DFT results

[PBEsol on r²SCAN+rVV10 geometries] free-standing ZrO2 slab (parent phase: polar orthorhombic Pca21, orientation: (101), cation layers: 8), c as the polar axis, each termination takes up 1 HCl per cell of area 37 Å², terminations named for their as-cleaved polarity (remark: not checked against measurements; the film left that phase as it relaxed, and what it became depends on the search; sensitive to the arrangement of H): vacuum level offset ΔE_vac (positive polar face minus negative polar face) = 0.06 eV